Simulation summary

Within DFT-HSE06, TiRh [P4/mmm] (+3% uniaxial strain along [001]) is found to have a computed band gap Eg of 0.00 eV. Experiment gives unstrained TiRh (phase not stated) a band gap of 0 eV (a metal, no gap).
BaIrSiO6 [P312] was studied in TM, where its atomic volume equals 13.9 Å³/atom.